aqueous [Al(C5H9NO2)(OH)(H2O)4]²⁺, octahedral, singlet, ligand bound by 1 carboxyl O, protonated at amine N; ligand, in any protonation state: L-prolinate; B3LYP-D4/C-PCM with 12 explicit outer waters; average distance from aluminum to the coordinated carboxyl oxygen 1.909 Å; average aluminum–hydroxide bond distance 1.825 Å; ⟨r(Al–OH2)⟩ 1.935 Å; hydrogen-bond number NHB (donor: solute, acceptor: outer waters) 9; nHB accepted from outer-shell waters 2
[Al(CHO2)(H2O)5]2+ in water, octahedral, singlet, ligand bound by 1 carboxyl O; ligand, in any protonation state: formate; B3LYP-D4/C-PCM with 12 explicit outer waters; average distance from aluminum to the coordinated carboxyl oxygen 1.891 Å; ⟨r(Al–OH2)⟩ 1.916 Å; hydrogen-bond number NHB (donor: solute, acceptor: outer waters) 9; nHB accepted from outer-shell waters 3